Calculated properties

* orthorhombic Ag<sub>2</sub>Cd<sub>5</sub>In<sub>4</sub>Se<sub>12</sub> (I222): r2SCAN+rVV10 net magnetization 0.00 Bohr magnetons per atom
* trigonal Zr<sub>2</sub>SI<sub>2</sub> (P-3m1): DFT (PBE) net magnetization 0.00 Bohr magnetons per atom
* orthorhombic Ra<sub>5</sub>Ba (Cmmm): DFT (r2SCAN) net magnetization 0.00 Bohr magnetons per atom
* rhombohedral Tc<sub>3</sub>C (R-3m): DFT (r2SCAN) net magnetization 0.00 Bohr magnetons per atom